At the DFT (r2SCAN) level, Na6Be8O11 (P-1, No. 2) shows an electron effective mass m* of 0.59 m_e.
According to r2SCAN+rVV10, Ra3SrS4 (Cmmm, No. 65) has an electron effective mass m* of 0.49 m_e.
According to hybrid DFT (HSE06), PuMgSbI (R-3m, No. 166) has a calculated E_gap of 0.17 eV.
According to hybrid DFT (HSE06), Mg3MnBr8 (R-3m, No. 166) has a calculated smallest direct band-gap energy E_g,dir of 4.84 eV.
According to DFT (r2SCAN), PdSn3 (Cmce, No. 64) has an average Pd Bader charge of -0.75 e and an average Sn Bader charge of 0.25 e.
According to r2SCAN+rVV10 shifted to the HSE06 gap, HoTeI (Pmmn, No. 59) has a refractive index n_a at 589 nm of 2.74, a refractive index along the b axis at 589 nm of 2.96 and a c-axis refractive index at 589 nm of 2.55.
At the DFT (r2SCAN) level, BaMg9In3 (C2/m, No. 12) shows a reflectance at 450 nm of 77 %, a reflectance at 550 nm of 77 %, a reflectance at 633 nm of 77 % and a reflectance at 650 nm of 77 %.
According to DFT (r2SCAN), YPd2Ga2 (I4/mmm, No. 139) has an unscreened Drude plasma energy of 5.27 eV, a minimum unscreened ħω_p over polarizations of 5.12 eV, a first (lowest) plasmon energy of 13.83 eV, a plasmonic quality factor −ε_1/ε_2 at 633 nm of 1.2, a solar absorptance of an opaque sample of 32 % and a luminous transmittance T_lum for a 10 nm thin film of 48 %.
According to DFT (r2SCAN), CaEuAu2In4 (Amm2) has a DOS(E_F) (with SOC) of 0.47 per eV per atom.
At the DFT (r2SCAN) level, Y2Ni3AlSi4 (P-4m2) (remark: metallic, and in good metals electrons carry most of the heat) shows a B/G of 1.88, a longitudinal acoustic velocity of 6.63 km/s, a shear-wave speed c_s of 3.70 km/s, an average speed of sound of 4.12 km/s, a Debye temperature (Θ_D) of 494 K and a minimum lattice thermal conductivity of 1.3 W/m·K.
At the DFT (r2SCAN) level, TmPtIn (P-62m) shows an elastic constant C11 of 168 GPa, an elastic constant C12 of 102 GPa, an elastic constant C13 of 97.3 GPa, an elastic constant C33 of 130 GPa and an elastic constant C44 of 54.9 GPa.
According to hybrid DFT (HSE06), KRuCl6 (R-3, No. 148) has a calculated E_gap of 1.81 eV.
According to DFT (r2SCAN), Ca2Pd4Ga5 (Fmmm, No. 69) has an absorptive part of the interband relative permittivity at 0.5 eV of 83, an absorptive part of the interband relative permittivity at 0.75 eV of 51, an absorptive part of the interband relative permittivity at 1 eV of 28, an absorptive part of the interband relative permittivity at 1.25 eV of 19, an absorptive part of the interband relative permittivity at 1.5 eV of 14 and an absorptive part of the interband relative permittivity at 2 eV of 12.
According to DFT (r2SCAN), Cu2Cr3HfS8 (Pmna) has an average Cu Bader charge of 0.64 e, an average Cr Bader charge of 1.40 e, an average Hf Bader charge of 2.23 e and an average S Bader charge of -0.96 e.
At the DFT (r2SCAN) level, Ba4Pd3Ag (Pmm2, No. 25) shows an elastic constant C11 of 50.0 GPa, an elastic constant C12 of 24.4 GPa, an elastic constant C13 of 21.1 GPa, an elastic constant C22 of 47.0 GPa, an elastic constant C23 of 23.8 GPa and an elastic constant C33 of 40.7 GPa.
According to DFT (r2SCAN), Ti2Fe3Sn (P63/mmc, No. 194) has a principal component of the electric field gradient at the titanium site of -0.76 ×10²¹ V/m², an electric field gradient asymmetry η at the titanium nucleus of 0.00, a magnitude of the Ti quadrupole coupling constant of 4.52 MHz, a max. NQR freq. (Ti) of 0.969 MHz, a principal component of the electric field gradient at the iron site of -6.43 ×10²¹ V/m² and an electric field gradient asymmetry η at the iron nucleus of 0.33.